- gaseous W(CO)3(N2), name: tricarbonyl(dinitrogen)tungsten: ωB97M-V//ωB97X-D3(BJ) contribution of tungsten 5d atomic orbitals to the molecular orbital that loses an electron on vertical ionization 66 %, contribution of oxygen 2p atomic orbitals to the molecular orbital that loses an electron on vertical ionization 17 %, contribution of carbon 2p atomic orbitals to the molecular orbital that loses an electron on vertical ionization 10 %, contribution of nitrogen 2p atomic orbitals to the molecular orbital that loses an electron on vertical ionization 6 %, root-mean-square (RMS) radius of the orbital from which the electron is removed in vertical ionization 1.9 angstrom
- gaseous WCl2(NH2), name: amidodichlorotungsten: ωB97M-V//ωB97X-D3(BJ) contribution of tungsten 5d atomic orbitals to the molecular orbital that loses an electron on vertical ionization 74 %, contribution of chlorine 3p atomic orbitals to the molecular orbital that loses an electron on vertical ionization 24 %, root-mean-square (RMS) radius of the orbital from which the electron is removed in vertical ionization 1.6 angstrom
- gaseous WBr2, name: tungsten dibromide: ωB97M-V//ωB97X-D3(BJ) contribution of tungsten 5d atomic orbitals to the molecular orbital that loses an electron on vertical ionization 67 %, contribution of bromine 4p atomic orbitals to the molecular orbital that loses an electron on vertical ionization 31 %, root-mean-square (RMS) radius of the orbital from which the electron is removed in vertical ionization 1.8 angstrom
- gaseous W(CO)4(PF3), name: tetracarbonyl(trifluorophosphine)tungsten: ωB97M-V//ωB97X-D3(BJ) contribution of tungsten 5d atomic orbitals to the molecular orbital that loses an electron on vertical ionization 65 %, contribution of oxygen 2p atomic orbitals to the molecular orbital that loses an electron on vertical ionization 21 %, contribution of carbon 2p atomic orbitals to the molecular orbital that loses an electron on vertical ionization 12 %, root-mean-square (RMS) radius of the orbital from which the electron is removed in vertical ionization 1.9 angstrom
- gaseous WCpH, name: (cyclopentadienyl)hydridotungsten: ωB97M-V//ωB97X-D3(BJ) contribution of tungsten 5d atomic orbitals to the molecular orbital that loses an electron on vertical ionization 78 %, contribution of carbon 2p atomic orbitals to the molecular orbital that loses an electron on vertical ionization 20 %, root-mean-square (RMS) radius of the orbital from which the electron is removed in vertical ionization 1.6 angstrom
- gaseous WHCl2, name: dichlorohydridotungsten: ωB97M-V//ωB97X-D3(BJ) contribution of tungsten 5d atomic orbitals to the molecular orbital that loses an electron on vertical ionization 73 %, contribution of chlorine 3p atomic orbitals to the molecular orbital that loses an electron on vertical ionization 25 %, root-mean-square (RMS) radius of the orbital from which the electron is removed in vertical ionization 1.6 angstrom
- gaseous WCl3Br, name: bromotrichlorotungsten: ωB97M-V//ωB97X-D3(BJ) contribution of tungsten 5d atomic orbitals to the molecular orbital that loses an electron on vertical ionization 62 %, contribution of chlorine 3p atomic orbitals to the molecular orbital that loses an electron on vertical ionization 25 %, contribution of bromine 4p atomic orbitals to the molecular orbital that loses an electron on vertical ionization 10 %, root-mean-square (RMS) radius of the orbital from which the electron is removed in vertical ionization 1.8 angstrom
- gaseous WO(NMe2), name: (dimethylamido)oxotungsten: ωB97M-V//ωB97X-D3(BJ) contribution of tungsten 5d atomic orbitals to the molecular orbital that loses an electron on vertical ionization 65 %, contribution of nitrogen 2p atomic orbitals to the molecular orbital that loses an electron on vertical ionization 18 %, contribution of oxygen 2p atomic orbitals to the molecular orbital that loses an electron on vertical ionization 8 %, contribution of hydrogen 1s atomic orbitals to the molecular orbital that loses an electron on vertical ionization 4 %, contribution from outside the free atoms' occupied shells to the orbital emptied by vertical ionisation 6 %, root-mean-square (RMS) radius of the orbital from which the electron is removed in vertical ionization 1.6 angstrom
- gaseous W(CO)5(OH2), name: aquapentacarbonyltungsten: ωB97M-V//ωB97X-D3(BJ) contribution of tungsten 5d atomic orbitals to the molecular orbital that loses an electron on vertical ionization 62 %, contribution of oxygen 2p atomic orbitals to the molecular orbital that loses an electron on vertical ionization 22 %, contribution of carbon 2p atomic orbitals to the molecular orbital that loses an electron on vertical ionization 13 %, root-mean-square (RMS) radius of the orbital from which the electron is removed in vertical ionization 1.9 angstrom
- gaseous WSF, name: fluorosulfidotungsten: ωB97M-V//ωB97X-D3(BJ) contribution of tungsten 5d atomic orbitals to the molecular orbital that loses an electron on vertical ionization 57 %, contribution of tungsten 6s atomic orbitals to the molecular orbital that loses an electron on vertical ionization 26 %, contribution of sulfur 3p atomic orbitals to the molecular orbital that loses an electron on vertical ionization 10 %, contribution from outside the free atoms' occupied shells to the orbital emptied by vertical ionisation 4 %, root-mean-square (RMS) radius of the orbital from which the electron is removed in vertical ionization 1.5 angstrom
- gaseous WMe, name: methyltungsten: ωB97M-V//ωB97X-D3(BJ) contribution of tungsten 5d atomic orbitals to the molecular orbital that loses an electron on vertical ionization 93 %, root-mean-square (RMS) radius of the orbital from which the electron is removed in vertical ionization 1.4 angstrom
- gaseous W(OH)4, name: tetrahydroxotungsten: ωB97M-V//ωB97X-D3(BJ) contribution of tungsten 5d atomic orbitals to the molecular orbital that loses an electron on vertical ionization 69 %, contribution of tungsten 6s atomic orbitals to the molecular orbital that loses an electron on vertical ionization 24 %, contribution of oxygen 2p atomic orbitals to the molecular orbital that loses an electron on vertical ionization 6 %, root-mean-square (RMS) radius of the orbital from which the electron is removed in vertical ionization 1.4 angstrom
- gaseous W(CO)4, name: tetracarbonyltungsten: ωB97M-V//ωB97X-D3(BJ) contribution of tungsten 5d atomic orbitals to the molecular orbital that loses an electron on vertical ionization 65 %, contribution of oxygen 2p atomic orbitals to the molecular orbital that loses an electron on vertical ionization 22 %, contribution of carbon 2p atomic orbitals to the molecular orbital that loses an electron on vertical ionization 11 %, root-mean-square (RMS) radius of the orbital from which the electron is removed in vertical ionization 1.8 angstrom
- gaseous WCl5(AsH3), name: (arsine)pentachlorotungsten: ωB97M-V//ωB97X-D3(BJ) contribution of tungsten 5d atomic orbitals to the molecular orbital that loses an electron on vertical ionization 62 %, contribution of chlorine 3p atomic orbitals to the molecular orbital that loses an electron on vertical ionization 35 %, root-mean-square (RMS) radius of the orbital from which the electron is removed in vertical ionization 1.8 angstrom
- gaseous WF4, name: tungsten tetrafluoride: ωB97M-V//ωB97X-D3(BJ) contribution of tungsten 5d atomic orbitals to the molecular orbital that loses an electron on vertical ionization 67 %, contribution of tungsten 6s atomic orbitals to the molecular orbital that loses an electron on vertical ionization 27 %, contribution of fluorine 2p atomic orbitals to the molecular orbital that loses an electron on vertical ionization 5 %, root-mean-square (RMS) radius of the orbital from which the electron is removed in vertical ionization 1.4 angstrom
- gaseous WO2(OMe), name: methoxodioxotungsten: ωB97M-V//ωB97X-D3(BJ) contribution of tungsten 5d atomic orbitals to the molecular orbital that loses an electron on vertical ionization 53 %, contribution of tungsten 6s atomic orbitals to the molecular orbital that loses an electron on vertical ionization 30 %, contribution of oxygen 2p atomic orbitals to the molecular orbital that loses an electron on vertical ionization 12 %, contribution from outside the free atoms' occupied shells to the orbital emptied by vertical ionisation 5 %, root-mean-square (RMS) radius of the orbital from which the electron is removed in vertical ionization 1.4 angstrom
- gaseous WCl3(NH2), name: amidotrichlorotungsten: ωB97M-V//ωB97X-D3(BJ) contribution of tungsten 5d atomic orbitals to the molecular orbital that loses an electron on vertical ionization 62 %, contribution of chlorine 3p atomic orbitals to the molecular orbital that loses an electron on vertical ionization 28 %, contribution of nitrogen 2p atomic orbitals to the molecular orbital that loses an electron on vertical ionization 6 %, root-mean-square (RMS) radius of the orbital from which the electron is removed in vertical ionization 1.7 angstrom
- gaseous W(CO)5(PH3), name: pentacarbonyl(phosphine)tungsten: ωB97M-V//ωB97X-D3(BJ) contribution of tungsten 5d atomic orbitals to the molecular orbital that loses an electron on vertical ionization 64 %, contribution of oxygen 2p atomic orbitals to the molecular orbital that loses an electron on vertical ionization 18 %, contribution of carbon 2p atomic orbitals to the molecular orbital that loses an electron on vertical ionization 12 %, root-mean-square (RMS) radius of the orbital from which the electron is removed in vertical ionization 2.0 angstrom
- gaseous WF4(OH), name: tetrafluoro(hydroxo)tungsten: ωB97M-V//ωB97X-D3(BJ) contribution of tungsten 5d atomic orbitals to the molecular orbital that loses an electron on vertical ionization 67 %, contribution of fluorine 2p atomic orbitals to the molecular orbital that loses an electron on vertical ionization 20 %, contribution from outside the free atoms' occupied shells to the orbital emptied by vertical ionisation 6 %, root-mean-square (RMS) radius of the orbital from which the electron is removed in vertical ionization 1.4 angstrom